DFT results

DFT-HSE06 gives the oxygen vacancy with an added hydrogen atom near the interface of monoclinic HfO2(001) deposited on amorphous SiO2 (1.5 Å from interface 1 in m-HfO2) (remark: one site in one model; the defect moves or rebonds away from this site; includes a wider rearrangement of the stack; not checked against measurements) a binding energy (positive if bound) relative to interstitial H 4.7 Å into the monoclinic HfO2 (Fermi level at the CBM of monoclinic HfO2) of 0.20 eV.